First-principles data

| formula | space group | case | theory | remark | result |
|---|---|---|---|---|---|
| (110) silicon with HfO2 over an interlayer of SiO2 | - | O atom (bonded to 2 Si at 1.60 to 1.69 Å with an angle of 140°; 3.3 Å from the defect's centre; 0.7 Å into the amorphous SiO2 from the Si/SiO2 interface at the channel's upper face) at a Si dangling bond (backed by three Si, a centre of the Pb family) (charge -1; 0.4 Å into the Si from the Si/SiO2 interface at the channel's upper face) in a stack | r2SCAN ΔSCF on HSE06 geometries | atoms' shifts narrowly missed their lab check; one small model of the interface | core-level O 1s binding-energy shift (relative to the mean line inside the amorphous SiO2 on the channel's upper face without the defect) -0.87 eV |
| rutile TiO2 with 2 Ga_Ti and 1 V_O per 8-f.u. cell | - | lowest in energy of the configurations sampled, zero-stress P1 structure, undistorted rutile axes a ≤ b, monodomain at 0 K with strain held fixed | r2SCAN+rVV10 with PBEsol's Born charges and ε∞ | this method missed its lab check; functionals disagree on whether it's polar; the cell is polar, so this may be a frozen ferroelectric's response; undoped rutile TiO2 comes out much too soft | permittivity between fields of ±1 MV/cm (along b) 107; polarization induced by 1 MV/cm (along b, in the stiffer sense) 8.52 μC/cm²; energy density stored at 1 MV/cm (along b, in the stiffer sense) 3.43 J/cm³; polarization induced by 1 MV/cm (along b, in the softer sense) 10.33 μC/cm²; energy density stored at 1 MV/cm (along b, in the softer sense) 4.68 J/cm³ |
| InGaZnO4 in a low-density amorphous state at 5.24 g/cm³ | - | In atom (with a share of the trapped electrons; neighbours O at 2.16, 2.17, 2.32 and 2.39 Å; nearest metal Ga at 2.64 Å; 2.59 Å from the defect) at an O vacancy holding one H (charge -1; as H on metal; the missing O was bonded to 2 Ga and 1 Zn; nearest metals Ga at 2.0 Å, Ga at 2.2 Å, In at 2.6 Å, Zn at 2.6 Å and Ga at 3.3 Å) | HSE06 ΔSCF on r2SCAN geometries | not checked against measurements; a learned potential made the glass; it may ionize in a larger cell; metals trap two of the electrons, and in HSE06 such forms are almost never as stable as charge +1; without the cell's charged background, about 0.2 eV higher per unit of positive charge | core-level In 3d binding-energy shift (relative to its element's mean in the defect-free film) -0.41 eV |
| Si(nPr)Cl3 adsorbed on dried amorphous SiO2, with strained, exposed Si and 1.4 free OH per nm² | - | intact molecule, surface coverage 0.69 nm^-2 | r2SCAN+rVV10 | one small patch, and a learned potential made the glass; the surface is metastable, as it has a lower form; at best metastable, as a reacted form is lower in r2SCAN+rVV10 | deformation energy of the surface 0.03 eV; deformation energy of the adsorbate 0.02 eV; interaction energy of the deformed adsorbate and surface -0.84 eV; nonlocal dispersion term of the adsorption energy -0.53 eV |
| elementary step H2* + F* ⟶ HF* + H* on F-precovered Mo(110) at 7.1 F per nm² | - | slab area 1.12 × 10⁻¹⁴ cm² per cell | harmonic transition-state theory on rev-vdW-DF2 | this method missed its lab check on clean surfaces' barriers; the layer rearranges into a higher form than its reference, and a lower one may exist | log10 of the forward rate constant in s⁻¹ (200 °C, per site at unit coverages) 4.9; log10 of the forward rate constant in s⁻¹ (300 °C, per site at unit coverages) 6.2; log10 of the forward rate constant in s⁻¹ (400 °C, per site at unit coverages) 7.2 |
| anatase cell of 12 TiO2 units in which aluminum replaces 2 of the titanium atoms and 1 oxygen atom is missing | - | one SQS supercell relaxed to zero stress, P1 symmetry | r2SCAN+rVV10 | not checked against measurements | effective coordination number of Al 5.5; largest displacement of Al from its ideal site 0.38 Å; largest displacement of O from its ideal site 1.03 Å |
| anatase TiO2 (001) (bulk I41/amd, free-standing slab, 6 cation layers) | - | bare slab subjected to a biaxial strain of +2% | r2SCAN+rVV10 | the same calculation in HSE06 missed its lab check; the k-mesh can miss a band edge | ionisation energy (from the bulk band edge, mean of both faces) 7.07 eV |
| the gas-phase dissociation AlH2(SiH3) → AlH2 + SiH3 | - | - | PBE0-D3(BJ)//ωB97X-D3(BJ) | not checked against measurements | bond dissociation energy at 0 K 2.86 eV |
| amorphous indium-gallium oxide (1:5 In:Ga) | - | Ga atom (bonded to 5 O at 1.89 to 2.05 Å), quenched structure 1, no defects | r2SCAN with semicore states | such values missed their lab check; a learned potential made the glass | quadrupole coupling C_Q of ⁷¹Ga 17.1 MHz |
| amorphous Al2O3 with 7.2 OH per nm² | - | dicarbonyl(cyclopentadienyl)(ethyl)ruthenium adsorbed, 1.11 nm² cell | r2SCAN+rVV10 | not checked against measurements; includes a surface proton's move; one patch of a glass that a learned potential made; the slab has a lower form | molecular adsorption energy (negative if bound) -0.99 eV |
| fluorite-type LaH2 | - | relaxed using the r2SCAN functional | HSE06 + Boltzmann transport with a constant mean free path | not checked against measurements | transverse orbital magnetoresistance Δρ/ρ (averaged over three axes, with field times mean free path at 100 T nm) 0.11 %; transverse orbital magnetoresistance Δρ/ρ (averaged over three axes, with field times mean free path at 1000 T nm) 8.2 %; longitudinal orbital magnetoresistance Δρ/ρ (averaged over three axes, with field times mean free path at 100 T nm) 0.036 %; longitudinal orbital magnetoresistance Δρ/ρ (averaged over three axes, with field times mean free path at 1000 T nm) 2.7 % |
| gas-phase reaction Se(OMe)2 → Se(OMe) + OMe | - | - | ωB97M-V//PBE0-D3(BJ) | not checked against measurements | bond dissociation enthalpy at 298 K 233.7 kJ/mol; Gibbs energy of reaction at 298 K and 1 bar 183 kJ/mol; Gibbs energy of reaction at 500 K and 1 bar 147 kJ/mol; Gibbs energy of reaction at 700 K and 1 bar 113 kJ/mol |
| In-Ga-Zn oxide (amorphous, 4:2:3 metal atomic ratio) | - | O atom (bonded to 1 In, 1 Ga and 2 Zn; 2.77 Å from the defect) at an O vacancy holding one H (charge +1; as H on metal; the missing O was bonded to 1 In, 1 Ga and 2 Zn; nearest metals Zn at 1.9 Å, Zn at 2.0 Å, Ga at 2.9 Å, Ga at 3.0 Å and In at 3.7 Å) | LAK on r2SCAN geometries | such values missed their lab check; a learned potential made the glass; includes a lasting rearrangement of the glass | quadrupole coupling C_Q of ¹⁷O 2.98 MHz |
| In-Ga-Zn oxide (amorphous, 1:3:2 metal atomic ratio) | - | O atom (bonded to 2 Ga and 1 Zn; 2.70 Å from the defect) at an O vacancy holding one H (charge -1; as H on metal; the missing O was bonded to 3 Ga; nearest metals Ga at 1.6 Å, Ga at 1.8 Å, Ga at 2.1 Å, Ga at 3.4 Å and Ga at 3.6 Å) | r2SCAN | not checked against measurements; a learned potential made the glass; metals trap two of the electrons, and in HSE06 such forms are almost never as stable as charge +1; without the cell's charged background, about 0.2 eV higher per unit of positive charge; with the core hole its sign may differ | initial-state O 1s binding-energy shift (relative to its element's mean in the defect-free film) -0.23 eV; initial-state O 1s binding-energy shift (relative to the same atom without the defect) -0.08 eV |
| the reaction AlH2F* → AlHF* + H* on Al/Rh-terminated RhAl(110) | - | - | RPBE//rev-vdW-DF2 | this method puts whole depositions too far uphill; a bond is so stretched that an adsorbate may be little more than its pieces | reaction energy (each species adsorbed separately) -0.14 eV |
| single Rh adatom at a B-type step on Rh(111) with Co in every other edge site | - | - | transition-state theory on r2SCAN+rVV10 with PBEsol's prefactor | this method missed its lab check on barriers; the added element's arrangement is assumed; the prefactor is assumed, and may be tenfold off; only a scale, as the barrier is under 3 kT | rate per path of descending the step by exchange (25 °C) 5.7e+11 s⁻¹; rate per path of descending the step by exchange (100 °C) 7.5e+11 s⁻¹; rate per path of descending the step by exchange (250 °C) 1e+12 s⁻¹; rate per path of descending the step by exchange (400 °C) 1.2e+12 s⁻¹ |
| gaseous Ru(allyl)Br(CO)2 | - | name: (allyl)bromodicarbonylruthenium | binary-encounter-Bethe (BEB) theory on Hartree-Fock orbitals with an ωB97M-V threshold | not checked against measurements; Hartree-Fock's electronic state may differ from DFT's | total electron-impact ionization cross section at 10 eV 0.401 Å²; total electron-impact ionization cross section at 12 eV 1.48 Å²; total electron-impact ionization cross section at 15 eV 3.66 Å²; total electron-impact ionization cross section at 20 eV 7.50 Å²; total electron-impact ionization cross section at 30 eV 13.8 Å²; total electron-impact ionization cross section at 50 eV 19.3 Å² |
| SiC | P63mc | recoiling Si atom, 4H polytype, on one of the polytype's inequivalent sites, bonded to 4 C, 192-atom cell at 0 K, kicked about 3° off the line of one of its bonds, towards that neighbour, 3° from pointing at a bonded neighbour, 109° from the c axis, on a line that passes 0.1 Å from the C atom 1.9 Å ahead | r2SCAN molecular dynamics | not checked against measurements | threshold displacement energy (for any lasting damage) 21.6 eV; threshold displacement energy (for a Frenkel pair, not necessarily of the struck atom) 23.7 eV |
| Ti5Si3 | P63/mcm | interstitial Cl | LAK + defect scattering theory | not checked against measurements; only the initial slope, as a whole at.% may add far less | residual resistivity in the dilute limit (averaged over directions) 26.1 μΩ cm per at.% |
| P_Se in a puckered SnSe single layer without substrate | - | - | rev-vdW-DF2 | depends on the cell's size; not checked against measurements | formation energy when neutral (from black P and solid Se) 1.49 eV |
| wurtzite AlN with B on an Al site and O on an N site, paired, at the 180° domain wall on (10-10) | - | IDB* inversion domain boundary, zigzag, net defect charge +1e, x, y, z = (0.333, 0.667, 0) and (0.333, 0.667, -0.5) in the nonpolar parent phase, one defect in every 93 Å² of boundary | r2SCAN+rVV10 | - | shortest bond of B (at its best place at the wall) 1.53 Å; Bader charge of B (at its best place at the wall) 2.26 e; shortest bond of O (at its best place at the wall) 1.84 Å; Bader charge of O (at its best place at the wall) -1.75 e; shortest bond of B (in its preferred domain) 1.53 Å; Bader charge of B (in its preferred domain) 2.26 e |
| vacancy-compensated Sr-doped Pca2₁ Hf0.5Zr0.5O2, Sr on 3.12% of cation sites and vacancies on 1.56% of O sites | - | (001) growth plane, -1% biaxial strain, disorder represented by a single quasi-random Zr16Hf15SrO63 supercell | r2SCAN+rVV10 | not checked against measurements | mean static permittivity (at fixed strain) 22.3; static permittivity normal to the film (at fixed strain) 24.3; mean optical permittivity 4.85; static permittivity along the long axis a (at fixed strain) 19.5; static permittivity along b (at fixed strain) 23.0; static permittivity along the polar axis c (at fixed strain) 24.3 |
| C substitutional at the Sn site of freestanding single-layer 1T-SnS2 | - | - | r2SCAN+rVV10 | a lower bound, as the guest's own compounds aren't counted; not checked against measurements | formation energy when neutral (Sn-rich, with C from graphite) 4.72 eV; formation energy when neutral (S-rich, with C from graphite) 3.34 eV |
| cubic TiN | Fm-3m, No. 225 | stretched along [111] with all other stress components relaxed to a constant 4 GPa hydrostatic pressure, stress and strain in excess of their hydrostatic values | r2SCAN | past the first instability in r2SCAN | strain enthalpy (at 32.5% tensile strain) 1116.8 meV/atom; strain enthalpy (at 35% tensile strain) 1265.4 meV/atom; strain enthalpy (at 37.5% tensile strain) 1417.9 meV/atom; strain enthalpy (at 40% tensile strain) 1573.2 meV/atom; strain enthalpy (at 42.5% tensile strain) 1729.8 meV/atom; strain enthalpy (at 45% tensile strain) 1885.8 meV/atom |
| amorphous In-Ga-Zn oxide (In:Ga:Zn = 3:2:1) | - | H atom (of a hydroxyl; nearest O at 0.970 and 1.96 Å; its O has Zn at 2.06 Å (which has 5 O), Ga at 2.11 Å (5 O), In at 2.49 Å (6 O)) at interstitial H (charge -1; as a hydroxyl; nearest metals Zn at 2.5 Å, Ga at 2.5 Å, In at 2.7 Å, In at 2.8 Å and Ga at 3.0 Å) | LAK on r2SCAN geometries | such values missed their lab check, which had only other elements; a learned potential made the glass; metals trap two of the electrons, and in HSE06 such forms are almost never as stable as charge +1 | quadrupole coupling C_Q of ²H 0.275 MHz; field-gradient asymmetry η 0.06 |
| Be-doped GaN (P63mc, 1.39% of Ga sites substituted, 6.1×10²⁰ cm⁻³) | - | periodic neutral impurities, r2SCAN lattice of the undoped host, spin-orbit coupling neglected | LAK on r2SCAN geometries | not checked against measurements | shift of the valence band edge on doping (aligned at the host's cores) 0.055 eV; spectral weight kept by the valence band edge 93 %; share of the valence band edge on Be 0.3 %; shift of the conduction band edge on doping (aligned at the host's cores) 0.042 eV; spectral weight kept by the conduction band edge 100 %; share of the conduction band edge on Be 0.2 % |
| monoclinic ZrO2 | - | Zr vacancy defect, charge -1, spin 1/2, about C1 symmetry, nucleus: Zr with 7 O at 2.03 to 2.29 Å, 3.13 Å from the atom with the most spin | r2SCAN on HSE06 geometries | the state is in doubt | quadrupole coupling eQVzz/h of ⁹¹Zr 20.9 MHz; net spin on the atom (in its Voronoi cell) 0.001 electrons |
| C2H5 on γ-phase TiAl(110) with Al termination | - | slab area 1.37 × 10⁻¹⁴ cm² per cell | rev-vdW-DF2 | not checked against measurements; the surface itself rearranges; may be far too high, as forms that rebuild the surface were set aside | mean formation energy per adsorbate (8.8 per nm², against CH4(g) and H2(g)) 1.56 eV |
| BaTiO3 (perovskite) | - | epitaxial (110) film, in-plane biaxial strain of -2%, orthorhombic Amm2, pseudocubic a ≤ b | r2SCAN+rVV10 | not checked against measurements | lattice constant a 3.992 Å; lattice constant b 3.992 Å; lattice constant c 3.926 Å; volume per formula unit 62.53 Å³; mean bond angle at the anions that join octahedra 173.2 degrees; largest deviation of a cell angle from 90° 1.9 degrees |
| tetragonal TiAlN2 | I41/amd, No. 141 | F at a vacancy trap on the Ti sublattice, F next to 2 Ti and 5 N and 1 Al, one Al atom moved from its own site to a site of Ti, including the vacancy's formation, F taken from F2 gas, removed Ti referred to the pure element | r2SCAN | not checked against measurements | solution energy (without zero-point energy) 2.58 eV; solution energy (with zero-point energy) 2.63 eV |
| gas-phase reaction InMe2(OtBu) → InMe2(OH) + Me2C=CH2 | - | - | PBE0-D3(BJ) | - | magnitude of the transition state's imaginary frequency 1469 cm-1; C-H distance in the transition state (breaking bond) 1.541 Å; O-C distance in the transition state (breaking bond) 1.712 Å; O-H distance in the transition state (forming bond) 1.132 Å |
| B4 ZnO | - | defect pair of N replacing O and a Zn vacancy defect, charge -2, spin 1/2, about Cs symmetry, nucleus: N with 3 Zn at 1.90 to 1.91 Å, part of the defect and with the most spin | DD-PBE0 on HSE06 geometries | - | isotropic ¹⁴N hyperfine coupling a 34.9 MHz; axial ¹⁴N hyperfine coupling b (A∥ = a + 2b) 39.1 MHz; quadrupole coupling eQVzz/h of ¹⁴N 4.93 MHz; net spin on the atom (in its Voronoi cell) 0.897 electrons |